HfP2S6 (R3) by r2SCAN+rVV10 -> enthalpy of formation -0.8 eV atom⁻¹
Ga$_2$PdPt (P$\bar{3}$m1, trigonal) by DFT (r2SCAN) -> enthalpy of formation -0.6 eV atom⁻¹
CN$_2$Ti$_3$ (Immm, orthorhombic) by DFT (r2SCAN) -> enthalpy of formation -1.7 eV atom⁻¹
MoNb$_4$Sn$_2$Ti (Pm, monoclinic) by DFT (r2SCAN) -> enthalpy of formation -0.2 eV atom⁻¹
BiLu$_3$Mo$_2$O$_{12}$ (P2$_1$/c, monoclinic) by r2SCAN+U -> enthalpy of formation -2.8 eV atom⁻¹
gallium phosphide by r2SCANh -> enthalpy of formation -0.6 eV atom⁻¹ [measured: formation enthalpy = -102 kJ/mol (cubic)]
AlF$_6$LiMg (P4$_2$nm, tetragonal) by DFT (r2SCAN) -> enthalpy of formation -3.7 eV atom⁻¹
C$_4$Na$_5$S$_2$ (Cmcm, orthorhombic) by DFT (r2SCAN) -> enthalpy of formation -0.7 eV atom⁻¹
La$_2$SnTe (P4/mmm, tetragonal) by DFT (r2SCAN) -> enthalpy of formation -1.4 eV atom⁻¹
BaF$_6$Mn (R$\bar{3}$m, rhombohedral) by DFT (r2SCAN) -> enthalpy of formation -3.4 eV atom⁻¹
LaMg$_2$Pd (Cmcm, orthorhombic) by DFT (r2SCAN) -> enthalpy of formation -0.5 eV atom⁻¹
Se$_6$Si$_5$ (F$\bar{4}$3m, cubic) by DFT (r2SCAN) -> enthalpy of formation -0.4 eV atom⁻¹
Sr2SiO4 (C2/c) by DFT (r2SCAN) -> enthalpy of formation -3.2 eV atom⁻¹ [measured: Sr2SiO4 (phase not stated): formation enthalpy = -2304.5 kJ/mol, or -3.4121 eV/atom (298 K)]
ilmenite zinc metastannate by DFT (r2SCAN) -> enthalpy of formation -1.7 eV atom⁻¹
cobalt(II) sulfide (F$\bar{4}$3m, cubic) by DFT (r2SCAN) -> enthalpy of formation -0.5 eV atom⁻¹ [measured: CoS (P63/mmc): formation enthalpy = -82.8 kJ/mol]
GePaTc (P$\bar{6}$2m, hexagonal) by DFT (r2SCAN) -> enthalpy of formation -0.5 eV atom⁻¹